A random substitutional alloy of FexSc1−xF3 (x = 0.5) (R-3c) was studied in r2SCAN+U, where its ΔE_mix equals 7.6 meV per atom, its alloy interaction parameter equals 0.121 eV per shared site, its net spin magnetic moment per atom equals 0.00 μB/atom, its calculated density equals 3.17 g cm⁻³ and its volume expansion relative to Vegard's rule equals -2.0 %.
A zinc interstitial (Zn_i) in zincite (ZnO) was studied in HSE06 (remark: further charges may be stable), where its double donor level (+1/+2) above E_v equals 2.40 eV, its double donor level (+1/+2) below E_c equals 0.13 eV and its donor level (0/+1) below E_c equals 0.03 eV.
A (1 1 1) slab of TbMgCo4 (F-43m) (terminated by Tb over 3 Co) was studied in r2SCAN, where its WF equals 2.32 eV.
CoTeO4 (P2/m) was studied in r2SCAN+U+rVV10, where its energy above the ground-state hull equals 154 meV per atom, its calculated density equals 5.78 g cm⁻³ and its SOC-corrected formation energy equals -1.091 eV atom⁻¹.